Calculated properties

Calculations on La2CuAsS5 (Cmc2_1, orthorhombic) with r2SCAN yield an average Bader volume per La atom of 20.6 Å^3, an average Bader volume per Cu atom of 13.5 Å^3, an average Bader volume per As atom of 17.3 Å^3 and an average Bader volume per S atom of 25.6 Å^3.

Calculations on MnGeO4 (I4_1md, tetragonal) with r²SCAN+U yield an average Bader volume per Mn atom of 6.6 Å^3, an average Bader volume per Ge atom of 6.0 Å^3 and an average Bader volume per O atom of 10.8 Å^3.

Calculations on the Pd-Pt-Cu compound Pd2Pt5Cu (I4/mmm, tetragonal) with r2SCAN yield an average Bader volume per Pd atom of 14.0 Å^3, an average Bader volume per Pt atom of 16.0 Å^3 and an average Bader volume per Cu atom of 9.8 Å^3.

Calculations on the Nb-V-Ru compound NbV5Ru4 (P4/mmm, tetragonal) with r2SCAN yield an average Bader volume per Nb atom of 16.3 Å^3, an average Bader volume per V atom of 10.0 Å^3 and an average Bader volume per Ru atom of 18.0 Å^3.

With r²SCAN+rVV10, we obtain for C14H19NO3 (Cc, monoclinic) an average Bader volume per C atom of 8.8 Å^3, an average Bader volume per H atom of 6.2 Å^3, an average Bader volume per O atom of 15.1 Å^3 and an average Bader volume per N atom of 13.2 Å^3.

With r2SCAN, we obtain for the Zr-Cu-In compound ZrCuIn (P6_3mc, hexagonal) an average Bader volume per Zr atom of 16.1 Å^3, an average Bader volume per Cu atom of 17.8 Å^3 and an average Bader volume per In atom of 23.1 Å^3.

With r²SCAN+U, we obtain for Cu3Fe2(SeO3)6 (P2_1/c, monoclinic) an average Bader volume per Cu atom of 10.1 Å^3, an average Bader volume per Fe atom of 7.7 Å^3, an average Bader volume per Se atom of 15.6 Å^3 and an average Bader volume per O atom of 13.9 Å^3.

With r²SCAN+rVV10, we obtain for C2H20GaNO14S2 (P2_1, monoclinic) an average Bader volume per N atom of 10.6 Å^3, an average Bader volume per H atom of 3.0 Å^3, an average Bader volume per Ga atom of 6.8 Å^3, an average Bader volume per C atom of 9.8 Å^3, an average Bader volume per O atom of 16.8 Å^3 and an average Bader volume per S atom of 3.6 Å^3.